An ordered monolayer of the carboxylic acid C19H38O2 (R-COOH → RCOO* + ½ H2, R = octadecyl) on bare WC(0001), ending in W was studied in r2SCAN+rVV10 on rev-vdW-DF2 geometries (remark: this kind of calculation missed its lab check; at one density or more, a carboxylate has bent over, and binds through its carbon too), where its most favourable monolayer density in terms of energy per molecule (of 3.9, 4.55 and 5.47) equals 5.47 molecules/nm².
Within r2SCAN+rVV10//rev-vdW-DF2, Rh(CH2CHCH2)(CO)2 adsorbed on Si-terminated MnP-structured RhSi(011) (b < a < c) precovered with 7.6 I nm⁻² (1.58 nm² cell) (remark: a rough estimate, and no saddle; the path's top lies elsewhere) is found to have an adlayer penetration energy, referenced to the gas-phase molecule of 1.20 eV.